According to r²SCAN ΔSCF on r²SCAN+rVV10 geometries, a C atom (in C4H10GaO; bonded to 3 H and C; one of 2 alike) of the adsorbed product of the step O-GaEt2* + N2O → O-GaEt(OEt)* + N2 (earlier: GaEt3 binds at O-H and loses Et as C2H6) on hydroxyl-covered β-Ga2O3(010) slab with 5.8 terminal and 5.8 bridging OH per nm² of surface (coverage 0.73 per nm²) (remark: not checked against measurements; the product may have lower forms) has a C 1s XPS chemical shift vs. C bonded to 3 H and one C in gaseous TEGa of -0.24 eV, an initial-state part of the C 1s shift (relative to C bonded to 3 H and C in gaseous GaEt3) of 0.72 eV and a C 1s CLS, final-state part, vs. C bonded to 3 H and C in GaEt3(g) of -0.96 eV.
According to DFT (PBEsol), a random distribution of Ar on the Ru sublattice of Ru (ruthenium) in P6_3/mmc (3.1 per 100 lattice sites) has a density of states at the Fermi level of 0.84 states/(eV atom).
At the rev-vdW-DF2 level, the elementary step Al(C2H5)2I* → Al(C2H5)I* + C2H5* over Al/Cu-terminated η2-CuAl(001) with lattice axes ordered b < c < a shows a d_TS(Al-C), breaking bond of 2.81 Å, an absolute value of the transition-state imaginary frequency, frozen slab of 23 cm^-1, a net Bader charge of the adsorbate at the transition state of -0.40 e and a ZPE correction to the forward barrier of -0.01 eV.
According to harmonic transition-state theory on optB88-vdW//rev-vdW-DF2, F loss from MoF5* to give MoF4* and F* on the Si-terminated (110) facet of Mo3Si already carrying 17.7 Mo adatoms per nm² (1.35 nm² cell) (remark: the same calculation in rev-vdW-DF2 missed its lab check on clean surfaces' barriers; an adsorbed state may be short-lived; it may split as it lands; may be too fast, as any rise to the separated fragments isn't counted; further bonds break past the saddle) has a log10 of the forward rate constant in s⁻¹ at 200 °C of 12.4, a log10 of the forward rate constant in s⁻¹ at 300 °C of 12.4 and a log10 of the forward rate constant in s⁻¹ at 400 °C of 12.5.
At the r2SCAN meta-GGA level, an O atom (bonded to 2 Ga and 1 Zn; 3.59 Å from the defect) at interstitial H (charge +1; as a hydroxyl; nearest metals Zn at 2.5 Å, In at 2.7 Å, Zn at 3.0 Å, Zn at 3.1 Å and Ga at 3.4 Å) in low-density amorphous structure of InGaZnO4 at 5.24 grams per cubic centimetre (remark: not checked against measurements; a learned potential made the glass; includes a lasting rearrangement of the glass; without the cell's charged background, about 0.2 eV higher per unit of positive charge; with the core hole its sign may differ) shows an initial-state O 1s core-level shift (CLS) from the mean O binding energy in the defect-free film of -0.05 eV and an initial-state O 1s core-level shift (CLS) from the same atom's binding energy in the pristine structure of -0.10 eV.
According to HSE06 hybrid DFT, the Cl-decorated V_N near the interface between SiO2 and GaN(1-100) (0.5 Å into the GaN from interface 1) (remark: one site in one model; one charge is only metastable; includes a wider rearrangement of the stack; its depth differs with its charge; this method missed its lab check) has an energy of the +2/+1 transition level relative to the valence-band edge of GaN of 3.28 eV.
According to rev-vdW-DF2, Rh substituting for one Si atom at a depth of 5.1 Å in Si-terminated PtSi(011) (axes b < a < c) has a perpendicular height of rhodium measured from the outermost atoms of the clean surface of -5.06 Å, a displacement Δr of Rh from its nominal lattice site of 0.32 Å, a shortest d(Rh–Si) of 2.35 Å, a shortest d(Rh–Pt) of 2.66 Å, a net charge on rhodium (Bader partitioning) of -0.45 e and a maximum host-atom displacement of 0.53 Å.
According to r2SCAN meta-GGA, O on the P site in ZB indium phosphide (charge +1, Td symmetry, local vibrational mode: the only one, 3-fold degenerate, in a phonon gap) (remark: its lab check passed, but had no case like this) has a wave number within the harmonic approximation of 258 cm^-1, a vibrational wavenumber in the harmonic approximation using a cell with 64 sites and a single k point of 256 cm^-1 and a harmonic vibrational frequency with ¹⁸O substituted for ¹⁶O at the defect O atom of 247 cm^-1.
According to HSE06 ΔSCF on r²SCAN+rVV10 geometries, an O atom (in C2H3O2; bonded to C, and to 2 Y of the surface) of reacted acetic acid (split into C2H3O2 (on Y) and H (on O)) on OH-terminated bixbyite Y2O3(111) with a bridging OH density of 3.1 nm⁻² (coverage 0.52 per nm²) (remark: its lab check passed, but had no case like this; other products may be lower) has an O 1s core-level binding energy (CLBE, from the surface's pre-adsorption vacuum level, aligned to one measured peak) of 535.83 eV and an O 1s chemical shift referenced to the substrate's own O 1s line of 3.02 eV.
According to ωB97M-V/SMD//B3LYP-D4 with 12 explicit outer waters, aqueous [In(C2H4NO2)3] (octahedral, singlet, ligand bound by 3 amine N and 3 carboxyl O; ligand, in any protonation state: glycinate) has a net IAO charge on the outer-sphere waters of -0.11 e.
At the r²SCAN with semicore states level, the 60 In atoms in amorphous In-Zn oxide (In:Zn = 5:1) (defect-free, quenched sample 7) (remark: such values missed their lab check, which had only other elements; a learned potential made the glass) shows an average absolute nuclear quadrupole coupling constant C_Q of ¹¹⁵In across all sites of 218 MHz, a mean abs(C_Q) of ¹¹⁵In (30 sites, In–O CN = 5) of 222 MHz and a mean abs(C_Q) of ¹¹⁵In (28 sites, In–O CN = 6) of 208 MHz.
According to DD-PBE0 on HSE06 geometries, Mn on the Ga site complexed with Li on the Ga site in wurtzite gallium nitride (charge +1, spin 1/2, about Cs symmetry, nucleus: Ga with 4 N at 1.92 to 2.03 Å, 3.2 Å from the atom with the most spin, mean of 2 alike) (remark: the ground state is unsure; may not be the lowest state of this charge; may be spin-contaminated) has a C_Q(⁶⁹Ga) of 24.4 MHz and a net spin within the atom's Voronoi cell of 0.008 electrons.